We ran r2SCAN on monoclinic Y2LaO3Br3 [No. 12] and found that its formation energy is -3.24 eV atom⁻¹.
When orthorhombic LiSi2N3 [No. 36] is calculated with r2SCAN, the density is 3.00 g cm⁻³, the E_compound − E_competing phases is -108 meV per atom and the atomization energy per atom is 5.54 eV atom⁻¹.